Computed values

Na₂CaH₂Cl₂ (P4/mmm, no. 123)
functional: PBE+D3(BJ)
remark: without LO-TO splitting
ω_max(Γ): 1546 cm⁻¹